neutral Ga atom interacting with a neutral Se atom in vacuum, lowest electronic state found, relative to the separated-atom limit; scalar-relativistic PBE0 (remark: not checked against measurements); interaction energy ΔE_int at 0.25 Å: 10683.0 eV; interaction energy ΔE_int at 0.3 Å: 7000.4 eV; interaction energy ΔE_int at 0.35 Å: 4624.4 eV; interaction energy ΔE_int at 0.4 Å: 3196.5 eV; interaction energy ΔE_int at 0.45 Å: 2296.7 eV; interaction energy ΔE_int at 0.5 Å: 1672.2 eV